Calculated properties

Ti2Nb4N3Cl5F (space group Cm, no. 8); r²SCAN+D4; formation energy from the elements -1.70 eV/atom
Ba7LaO8 (space group Fm-3m); r²SCAN+rVV10; G 41 GPa; elastic modulus 106 GPa
MnFeNi4Rh2 (space group P4/mmm, no. 123), neutral Fe vacancy, μ_Fe at the Fe-rich limit; r2SCAN; ΔEf 2.55 eV
NaBe4P3 (space group Cmcm, no. 63); r2SCAN; K0 83 GPa
AlSi3C3N (space group Pmn21, no. 31); HSE06; calculated band gap Eg 2.26 eV
Pr3Sm2Ge3 (space group I4cm, no. 108); r2SCAN; K0 46 GPa
Ga2Ge2O7 (space group C2/m), (100) surface; r2SCAN (remark: perhaps lowered by a distortion); surface energy per unit area 0.82 J/m²
Ac3BiO (space group Pm-3m, no. 221), (310) slab; r²SCAN+rVV10; surface energy per unit area 0.68 J/m²
indium titanate (space group Cmcm, no. 63); r²SCAN+rVV10; K0 174 GPa
Li2BaSrP2 (space group Pnnm); HSE06; calculated Eg^dir 1.88 eV; calculated Eg (with SOC) 1.84 eV; density 3.50 g/cm3; signed distance to the hull of all other phases (positive above) 11 meV/atom
Ac3Ni4Rh2B6C3 (space group I4/mmm), (116) surface, no spin; PBEsol; work function φ 3.43 eV
Cs2Lu4MgTe8 (space group Pmma, no. 51); r²SCAN+rVV10; calculated band gap Eg 1.32 eV
CsAg2Te2 (space group I4/mmm); r2SCAN; density 6.10 g/cm3; signed distance to the hull of all other phases (positive above) 32 meV/atom; N(EF) 0.46 per eV per atom
Ho3Cu2Si4 (space group P-62m, no. 189); r2SCAN; V/N 18.4 A^3/atom
CsCr6Te8 (space group P-3, no. 147); r2SCAN; V/N 27.4 A^3/atom
BaIr2In9 (space group P6/mmm, no. 191); r2SCAN; K0 69 GPa
ordered Zr0.25Ti0.75O2 (space group C2/c, no. 15); r2SCAN; K0 187 GPa
AgSi2P3 (space group Cc); HSE06 with spin-orbit coupling; difference between the direct and fundamental band gaps (HSE06+SOC) 0.01 eV; SOC-induced band gap narrowing (HSE06) 0.00 eV
AgGeSiP3 (space group Cm); r2SCAN; density 4.15 g/cm3; signed distance to the hull of all other phases (positive above) 22 meV/atom; cohesive energy per atom 3.68 eV/atom
Zr2Ru5Ga2 (space group Cmcm, no. 63), (191) slab; r2SCAN; work function φ 4.31 eV
ordered AgSe0.5S0.5 (space group I-42d, no. 122), (001) slab; r2SCAN; work function φ 5.89 eV
Li2Pr2Ge3 (space group Cmcm, no. 63); r2SCAN; K0 65 GPa
Be12CON6 (space group R-3); r2SCAN; V/N 6.9 A^3/atom
Ni3TeO6 (space group R3); r²SCAN+U; density 6.36 g/cm3; signed distance to the hull of all other phases (positive above) -39 meV/atom
Nd4Ti26N39 (space group C2/m); r2SCAN; formation energy from the elements -1.64 eV/atom
Mg8InTe6Se3 (space group P1); HSEsol; calculated band gap Eg 1.11 eV
Mg7RuMo16O56 (space group P1, no. 1), gap: HSE06, wavelength: 589, thickness: 500; r2SCAN; calculated Kane energy EP of the lowest direct interband transition 0.01 eV
PbCu8Si3Se12 (space group P1, no. 1), (101) slab; r2SCAN; surface energy per unit area 0.29 J/m²
Au3TaSe4 (space group P-43m, no. 215), (311) slab; r²SCAN+rVV10 (remark: may be polar); surface energy per unit area 0.55 J/m²
Ti2Os4SnSi (space group P4/mmm, no. 123), (111) slab; r2SCAN; work function φ 4.09 eV
TeS (space group P3221); r²SCAN+rVV10; density 4.63 g/cm3; signed distance to the hull of all other phases (positive above) 47 meV/atom; cohesive energy per atom 2.74 eV/atom
CsLi2Ba2Pt2 (space group I4/mmm, no. 139); r²SCAN+rVV10; V/N 32.1 A^3/atom